Simulation summary

[r2SCAN] tetragonal MoSi2 in I4/mmm, added W atom, occupying a Mo site after displacing its Mo atom: magnetic moment of W = 0 μB, relaxation volume = 28.2 Å³, shortest W-Si distance = 2.46 Å, shortest W-Mo distance = 2.48 Å